{"compound": "a-Ga2O3", "system": "O atom (bonded to 4 Ga; 3.08 Å from the defect) at an O vacancy holding two H (charge +2; as one H on metal and a hydroxyl; the missing O was bonded to 3 Ga; nearest metals Ga at 1.8 Å, Ga at 1.9 Å, Ga at 2.2 Å, Ga at 2.8 Å and Ga at 2.9 Å)", "method": "LAK on r2SCAN geometries", "remark": "such values missed their lab check; a learned potential made the glass", "NQCC C_Q for ¹⁷O [MHz]": -2.07}
{"compound": "amorphous In-Ga-Zn-O (In:Ga:Zn = 5:1:3)", "system": "O atom (bonded to 1 In, 1 Ga and 1 Zn; 3.71 Å from the defect) at interstitial H (charge -1; as a hydroxyl; nearest metals Ga at 2.4 Å, Ga at 2.5 Å, In at 2.6 Å, Zn at 3.0 Å and In at 3.1 Å)", "method": "HSE06 on r2SCAN geometries", "remark": "such values missed their lab check; a learned potential made the glass; it may ionize in a larger cell; metals trap two of the electrons, and in HSE06 such forms are almost never as stable as charge +1; includes a lasting rearrangement of the glass", "NQCC C_Q for ¹⁷O [MHz]": 4.39}
{"compound": "amorphous InGaZnO4 cooled from the melt at 3 K/ps", "system": "O atom (bonded to 1 In, 1 Ga and 2 Zn; 2.94 Å from the defect) at an O vacancy (charge 0; the missing O was bonded to 2 Ga and 1 Zn; nearest metals Zn at 1.4 Å, Ga at 1.6 Å, Ga at 2.6 Å, Ga at 3.2 Å and Zn at 3.5 Å)", "method": "HSE06 on r2SCAN geometries", "remark": "such values missed their lab check; a learned potential made the glass", "NQCC C_Q for ¹⁷O [MHz]": -2.53}
{"compound": "a-In2O3", "system": "O atom (bonded to 3 In at 2.08 to 2.38 Å), pristine, quenched model 4", "method": "HSE06 on r2SCAN geometries", "remark": "such values missed their lab check; a learned potential made the glass", "NQCC C_Q for ¹⁷O [MHz]": 4.15}
{"compound": "amorphous In-Ga-Zn-O (In:Ga:Zn = 1:4:1)", "system": "O atom (bonded to 2 Ga and 1 Zn; 2.72 Å from the defect) at interstitial H (charge -1; as H on metal; nearest metals Ga at 1.5 Å, Zn at 1.7 Å, Ga at 2.9 Å, Ga at 3.3 Å and Ga at 3.4 Å)", "method": "LAK on r2SCAN geometries", "remark": "such values missed their lab check; a learned potential made the glass; usually not the lowest form at this charge", "NQCC C_Q for ¹⁷O [MHz]": 5.22}
{"compound": "amorphous In-Ga-Zn-O (In:Ga:Zn = 2:2:1)", "system": "O atom (bonded to 2 In and 1 Ga; to 3 In and 1 Ga without the defect; 3.47 Å from the defect) at interstitial H (charge +1; as a hydroxyl; nearest metals In at 2.6 Å, In at 2.8 Å, In at 2.9 Å, In at 3.0 Å and Ga at 3.1 Å)", "method": "LAK on r2SCAN geometries", "remark": "such values missed their lab check; a learned potential made the glass", "NQCC C_Q for ¹⁷O [MHz]": 4.45}
{"compound": "amorphous In-Ga-Zn-O (In:Ga:Zn = 3:2:1)", "system": "O atom (bonded to 3 In and 1 Ga; 3.01 Å from the defect) at an O vacancy holding one H (charge +1; as H on metal; the missing O was bonded to 2 In and 2 Ga; nearest metals In at 2.0 Å, Ga at 2.3 Å, In at 2.3 Å, Ga at 2.4 Å and In at 2.9 Å)", "method": "r²SCAN", "remark": "such values missed their lab check; a learned potential made the glass", "NQCC C_Q for ¹⁷O [MHz]": 1.84, "electric field gradient asymmetry parameter": 0.20}
{"compound": "amorphous In-Zn mixed oxide with a molar In-to-Zn ratio of 1:3", "system": "O atom (bonded to 4 Zn at 1.98 to 2.14 Å), pristine, quenched model 1", "method": "HSE06 on r2SCAN geometries", "remark": "such values missed their lab check; a learned potential made the glass", "NQCC C_Q for ¹⁷O [MHz]": -1.91}
{"compound": "amorphous In-Ga-Zn-O (In:Ga:Zn = 1:1:2)", "system": "O atom (bonded to 2 In, 1 Ga and 1 Zn; 3.94 Å from the defect) at an O vacancy holding one H (charge +1; as H on metal; the missing O was bonded to 1 In, 1 Ga and 2 Zn; nearest metals Zn at 1.9 Å, Zn at 1.9 Å, In at 2.3 Å, Ga at 2.9 Å and Ga at 3.6 Å)", "method": "r²SCAN", "remark": "such values missed their lab check; a learned potential made the glass", "NQCC C_Q for ¹⁷O [MHz]": -2.52, "electric field gradient asymmetry parameter": 0.87}
{"compound": "amorphous In-Ga mixed oxide with a molar In-to-Ga ratio of 3:1", "system": "O atom (bonded to 2 In and 1 Ga at 1.94 to 2.14 Å), pristine, quenched model 1", "method": "HSE06 on r2SCAN geometries", "remark": "such values missed their lab check; a learned potential made the glass", "NQCC C_Q for ¹⁷O [MHz]": 3.19}
{"compound": "amorphous In-Ga-Zn-O (In:Ga:Zn = 5:1:6)", "system": "O atom (bonded to 2 In and 2 Zn at 1.98 to 2.17 Å), pristine, quenched model 3", "method": "r2SCAN with semicore states", "remark": "such values missed their lab check; a learned potential made the glass", "NQCC C_Q for ¹⁷O [MHz]": -2.14}
{"compound": "amorphous In-Ga-Zn-O (In:Ga:Zn = 4:2:3)", "system": "O atom (bonded to 1 In and 2 Zn; 3.51 Å from the defect) at an O vacancy (charge 0; the missing O was bonded to 2 In and 2 Zn; nearest metals In at 2.1 Å, Zn at 2.1 Å, Zn at 2.6 Å, In at 3.2 Å and In at 3.5 Å)", "method": "LAK on r2SCAN geometries", "remark": "such values missed their lab check; a learned potential made the glass; it may ionize in a larger cell; includes a lasting rearrangement of the glass", "NQCC C_Q for ¹⁷O [MHz]": 5.07}
{"compound": "amorphous In-Ga-Zn-O (In:Ga:Zn = 2:1:2)", "system": "O atom (bonded to 2 Ga and 1 Zn; 3.49 Å from the defect) at an O vacancy holding one H (charge -1; as H on metal; the missing O was bonded to 1 In, 1 Ga and 1 Zn; nearest metals Ga at 1.8 Å, Zn at 2.0 Å, In at 2.5 Å, Zn at 3.0 Å and Zn at 3.3 Å)", "method": "HSE06 on r2SCAN geometries", "remark": "such values missed their lab check; a learned potential made the glass; it may ionize in a larger cell; metals trap two of the electrons, and in HSE06 such forms are almost never as stable as charge +1; includes a lasting rearrangement of the glass; the sign means little, as η is near 1", "NQCC C_Q for ¹⁷O [MHz]": -4.12}
{"compound": "amorphous In-Ga-Zn-O (In:Ga:Zn = 2:1:1)", "system": "O atom (bonded to 4 In at 2.07 to 2.29 Å), pristine, quenched model 5", "method": "LAK on r2SCAN geometries", "remark": "such values missed their lab check; a learned potential made the glass; the sign means little, as η is near 1", "NQCC C_Q for ¹⁷O [MHz]": -1.55}
{"compound": "amorphous In-Zn oxide (In:Zn = 1:5)", "system": "O atom (bonded to 2 In and 2 Zn; 3.10 Å from the defect) at an O vacancy (charge +2; the missing O was bonded to 3 In; nearest metals In at 2.1 Å, In at 2.3 Å, In at 2.9 Å, Zn at 2.9 Å and Zn at 3.1 Å)", "method": "HSE06 on r2SCAN geometries", "remark": "such values missed their lab check; a learned potential made the glass; includes a lasting rearrangement of the glass", "NQCC C_Q for ¹⁷O [MHz]": -2.32}
{"compound": "amorphous In-Ga-Zn-O (In:Ga:Zn = 2:1:3)", "system": "O atom (bonded to 2 In and 2 Zn; 3.92 Å from the defect) at an O vacancy (charge +2; the missing O was bonded to 1 In and 2 Zn; nearest metals Zn at 2.2 Å, Zn at 2.3 Å, In at 2.4 Å, Zn at 3.1 Å and In at 3.1 Å)", "method": "HSE06 on r2SCAN geometries", "remark": "such values missed their lab check; a learned potential made the glass; the sign means little, as η is near 1", "NQCC C_Q for ¹⁷O [MHz]": -2.75}
{"compound": "amorphous In-Zn mixed oxide with a molar In-to-Zn ratio of 1:1", "system": "O atom (bonded to 3 In; to 3 In and 1 Zn without the defect; 3.32 Å from the defect) at interstitial H (charge -1; as a hydroxyl; nearest metals Zn at 2.2 Å, Zn at 2.4 Å, In at 2.6 Å, In at 2.6 Å and In at 2.7 Å)", "method": "r²SCAN", "remark": "such values missed their lab check; a learned potential made the glass; metals trap two of the electrons, and in HSE06 such forms are almost never as stable as charge +1; includes a lasting rearrangement of the glass", "NQCC C_Q for ¹⁷O [MHz]": 4.76, "electric field gradient asymmetry parameter": 0.70}
{"compound": "amorphous In-Ga-Zn-O (In:Ga:Zn = 1:3:6)", "system": "O atom (bonded to 1 Ga and 2 Zn; 2.18 Å from the defect) at interstitial H (charge -1; as a hydroxyl; nearest metals Zn at 2.4 Å, Zn at 2.4 Å, In at 2.6 Å, Zn at 2.7 Å and Zn at 2.7 Å)", "method": "LAK on r2SCAN geometries", "remark": "such values missed their lab check; a learned potential made the glass; metals trap two of the electrons, and in HSE06 such forms are almost never as stable as charge +1", "NQCC C_Q for ¹⁷O [MHz]": 3.69}
{"compound": "amorphous In-Ga-Zn-O (In:Ga:Zn = 1:1:4)", "system": "O atom (bonded to 1 In and 3 Zn; 3.79 Å from the defect) at interstitial H (charge -1; as H on metal; nearest metals Ga at 1.5 Å, Ga at 2.3 Å, Zn at 2.5 Å, Zn at 3.0 Å and Ga at 3.1 Å)", "method": "LAK on r2SCAN geometries", "remark": "such values missed their lab check; a learned potential made the glass; usually not the lowest form at this charge", "NQCC C_Q for ¹⁷O [MHz]": 1.75}
{"compound": "amorphous In-Ga-Zn-O (In:Ga:Zn = 3:1:1)", "system": "O atom (bonded to 3 In; 2.85 Å from the defect) at an O vacancy (charge +2; the missing O was bonded to 2 In, 1 Ga and 1 Zn; nearest metals Zn at 2.1 Å, In at 2.5 Å, In at 2.5 Å, Ga at 2.7 Å and In at 3.5 Å)", "method": "r²SCAN", "remark": "such values missed their lab check; a learned potential made the glass; includes a lasting rearrangement of the glass", "NQCC C_Q for ¹⁷O [MHz]": 6.09, "electric field gradient asymmetry parameter": 0.31}
{"compound": "amorphous In-Zn mixed oxide with a molar In-to-Zn ratio of 1:2", "system": "O atom (bonded to 1 In and 3 Zn; 3.40 Å from the defect) at interstitial H (charge +1; as a hydroxyl; nearest metals Zn at 2.4 Å, Zn at 2.6 Å, Zn at 2.6 Å, Zn at 2.6 Å and Zn at 2.7 Å)", "method": "LAK on r2SCAN geometries", "remark": "such values missed their lab check; a learned potential made the glass; the structure isn't a minimum in HSE06", "NQCC C_Q for ¹⁷O [MHz]": -3.24}
{"compound": "amorphous In-Ga-Zn-O (In:Ga:Zn = 3:1:2)", "system": "O atom (bonded to 3 In and 1 Zn; to 2 In and 1 Zn without the defect; 3.13 Å from the defect) at an O vacancy holding one H (charge -1; as H on metal; the missing O was bonded to 3 In and 1 Zn; nearest metals Zn at 1.7 Å, In at 2.1 Å, In at 2.4 Å, In at 2.5 Å and In at 3.5 Å)", "method": "r²SCAN", "remark": "such values missed their lab check; a learned potential made the glass; it may ionize in a larger cell; metals trap two of the electrons, and in HSE06 such forms are almost never as stable as charge +1", "NQCC C_Q for ¹⁷O [MHz]": 2.47, "electric field gradient asymmetry parameter": 0.60}
{"compound": "amorphous In-Ga oxide (In:Ga = 1:1)", "system": "O atom (bonded to 4 In; 3.27 Å from the defect) at interstitial H (charge +1; as a hydroxyl; nearest metals In at 2.7 Å, Ga at 2.7 Å, In at 2.7 Å, Ga at 2.8 Å and In at 2.9 Å)", "method": "LAK on r2SCAN geometries", "remark": "such values missed their lab check; a learned potential made the glass; includes a lasting rearrangement of the glass", "NQCC C_Q for ¹⁷O [MHz]": 2.31}
{"compound": "amorphous In-Ga-Zn oxide (In:Ga:Zn = 1:2:1)", "system": "O atom (bonded to 3 Ga; 3.99 Å from the defect) at interstitial H (charge +1; as a hydroxyl; nearest metals Ga at 2.5 Å, In at 2.7 Å, Zn at 2.7 Å, In at 2.9 Å and Ga at 2.9 Å)", "method": "r²SCAN", "remark": "such values missed their lab check; a learned potential made the glass", "NQCC C_Q for ¹⁷O [MHz]": 5.84, "electric field gradient asymmetry parameter": 0.37}